First-principles data

When ZnCd2Al3Bi3Te3 [Cm] is calculated with AM05 (remark: doubtful: it includes the strain energy of another functional's geometry), the E_mix (ref. CdAlBiTe and ZnAlBiTe, both R3m) is -0.727 meV/atom.